First-principles data

Compound	Space group	Case	Functional	Remark	Result
CdHg5S2Se4	P1	-0.5% biaxial strain in the (001) plane	CAM-B3LYP	-	theoretical band gap 2.47 eV
Mg2ZnAs2	P3m1	-	PET-MAD-S 1.6 (machine-learned potential)	-	volume 20.1 Å³ per atom
BaSr2CaS4	P2/m	-	HSE06	doubtful: it includes the strain energy of another functional's geometry	formation energy -2.26 eV per atom
Nb2CrMn	Fm-3m, no. 225	+2% [001] uniaxial strain	r2SCAN	-	volume 14.6 Å³ per atom
ordered ZnS0.2Se0.8	R3m, no. 160	biaxial ε_∥ = +2.4%, (11-20) plane	Stillinger-Weber (force field)	-	energy relative to the unstrained cell 9.398 meV/atom; mean in-plane stress, positive in tension 2.821 GPa
Pb4S2SeTe	P4mm, no. 99	-	LAK	-	formation energy -0.65 eV per atom
VCr3S6	R-3	-	MACE-MPA-0 (machine-learned potential)	not the ground state	bulk modulus 64 GPa
ScBr2I	C2/m, no. 12	at 2 GPa	PET-OMat-S+D3(BJ) (machine-learned potential)	-	lowest optical phonon at the zone centre (negative if imaginary) 46.02 cm⁻¹
Cu2CdI4	P-42m, no. 111	-	PBEsol	-	formation energy -0.48 eV per atom
SrZrP2O8	P-3m1	-	r2SCAN	without LO-TO splitting	highest zone-center phonon 1214 cm⁻¹
HfVS2Te2	P-6m2, no. 187	-	rVV10	-	magnetic moment 0.15 μB per atom
Cs2Ag2HfS4	C222, no. 21	-	PBEsol	-	bulk modulus 27 GPa